We ran DFT-r2SCAN on a (110) thin film of ScZrPtPd (approx. thickness 9 Å, Ag instead of the outermost Pd) and found that its N(E) within ~0.2 eV of EF is 0.805 states/eV per atom.
We ran DFT-r2SCAN on the (3 1 1) face of cubic CrIr₃ in Pm3̄m (film thickness 3.4 Å) (remark: doubtful) and found that its N(E) within ~0.2 eV of EF is 1.059 states/eV per atom, its spin polarization near the Fermi level is 28.51 % and its largest local magnetic moment (spin contribution) is 3.261 μ_B.
We ran DFT (LDA) on TiMn2Al in Fm-3m (remark: doubtful) and found that its N(E) within ~0.2 eV of EF is 0.581 states/eV per atom, its average vF is 1.772 10⁵ m/s, its spin polarization near the Fermi level is -69.55 % and its largest local magnetic moment (spin contribution) is 2.030 μ_B.
We ran r2SCAN+rVV10 on the (0 1 0) face of orthorhombic ScCoP in Pnma (film thickness 5.6 Å) and found that its N(E) within ~0.2 eV of EF is 0.540 states/eV per atom.
We ran rev-vdW-DF2 on the (0 0 1) face of tetragonal YIr₄Ge₆ in I4̄2m (film thickness 8.9 Å) and found that its N(E) within ~0.2 eV of EF is 0.379 states/eV per atom.
We ran DFT-r2SCAN on the (1 1 0) face of tetragonal Rh₄PtGa₅ in P4/mmm (film thickness 8.3 Å) and found that its N(E) within ~0.2 eV of EF is 0.436 states/eV per atom.
When the (100) surface of Sr8Ag in I4/mmm (20.5 Å film) is calculated with r2SCAN+SOC, the N(E) within ~0.2 eV of EF is 1.228 states/eV per atom.
We ran DFT-r2SCAN on the (112̄0) face of rhombohedral Ba₂PtNi in R3m (film thickness 6.5 Å) and found that its N(E) within ~0.2 eV of EF is 0.622 states/eV per atom, its spin polarization near the Fermi level is -10.38 % and its largest local magnetic moment (spin contribution) is 0.639 μ_B.
We ran DFT-PBEsol on the (100) surface of ScGeO in P4/nmm (9.2 Å film) and found that its N(E) within ~0.2 eV of EF is 0.176 states/eV per atom.
We ran DFT (LDA) on Y2CuTe in Cmcm and found that its N(E) within ~0.2 eV of EF is 0.664 states/eV per atom.
We ran DFT-HSE06 on the (101̄0) face of hexagonal LaCuIn in P6̄2m (film thickness 19.3 Å) and found that its N(E) within ~0.2 eV of EF is 0.597 states/eV per atom.
We ran DFT-HSE06 on the (100) surface of V5Ge in Cmmm (8.2 Å film) and found that its N(E) within ~0.2 eV of EF is 0.533 states/eV per atom.
When the (1 0 0) face of orthorhombic Ir₃Co in Imm2 (film thickness 5.4 Å) is calculated with DFT-r2SCAN, the N(E) within ~0.2 eV of EF is 1.041 states/eV per atom, the spin polarization near the Fermi level is 2.32 % and the largest local magnetic moment (spin contribution) is 2.236 μ_B.
When the (0 0 1) face of tetragonal Hf₂Sn in I4/mmm (film thickness 14.4 Å) is calculated with DFT-r2SCAN, the N(E) within ~0.2 eV of EF is 1.103 states/eV per atom.
When the (110) surface of WTiO4 in I41md (7.1 Å film) is calculated with DFT-PBEsol, the N(E) within ~0.2 eV of EF is 0.334 states/eV per atom.
When Sr2IrN2 in I4/mmm is calculated with DFT-r2SCAN, the N(E) within ~0.2 eV of EF is 0.659 states/eV per atom.
We ran TM on the (1 1 0) face of tetragonal Mg₄RhNi in P4/mmm (film thickness 11.0 Å) and found that its N(E) within ~0.2 eV of EF is 0.473 states/eV per atom.
When the (0 1 0) face of monoclinic Ba₂YS₃ in C2/m (film thickness 6.3 Å) is calculated with DFT-HSE06, the N(E) within ~0.2 eV of EF is 0.310 states/eV per atom.
We ran DFT-HSE06 on a (0001) thin film of Sc₆Sn₂O (about 10 Å thick, orientation given in the ordered crystal's axes, with yttrium in place of the outermost scandium) and found that its N(E) within ~0.2 eV of EF is 0.731 states/eV per atom.
We ran HSE03 on Ba2IrO4 in I4/mmm and found that its N(E) within ~0.2 eV of EF is 0.451 states/eV per atom.
We ran DFT-HSE06 on the (1 1 0) face of cubic ScHfZn₂ in Fm3̄m (film thickness 9.3 Å) and found that its N(E) within ~0.2 eV of EF is 0.617 states/eV per atom.
When CoAuSn4 in P4/mmm is calculated with r2SCAN+rVV10, the N(E) within ~0.2 eV of EF is 0.425 states/eV per atom.
When the (1 1 0) face of cubic HgTl in Pm3̄m (film thickness 10.6 Å) is calculated with DFT-r2SCAN (remark: doubtful), the N(E) within ~0.2 eV of EF is 0.491 states/eV per atom.
We ran DFT-r2SCAN on the (1 1 0) face of orthorhombic V₂FeGa in Ama2 (film thickness 5.6 Å) (remark: doubtful) and found that its N(E) within ~0.2 eV of EF is 0.680 states/eV per atom, its spin polarization near the Fermi level is -1.29 % and its largest local magnetic moment (spin contribution) is 2.821 μ_B.